DFT results

r2SCAN+SOC run on TiCoNi2Al4 in P4/mmm, Nb substituting for Ti, 1 in 4 finished: energy of substitution = 0.4 eV
HSE06 run on YIn6GaN8 in P-42m, Pb substituting for In (site 3 of 3), 1 in 12 (remark: doubtful: it includes the strain energy of another functional's geometry) finished: energy of substitution = 2.1 eV
r2SCAN+SOC run on Cu-Al compound Cu3Al in Pmmn, No. 59, Bi atom occupying an Al lattice site, substitution level 1/8 (remark: doubtful: it includes the strain energy of another functional's geometry) finished: energy of substitution = 2.6 eV
AM05 run on La5Ir2Sn in Fmmm, Bi substituting for Sn, 1 in 4 (remark: doubtful: it includes the strain energy of another functional's geometry) finished: energy of substitution = -0.3 eV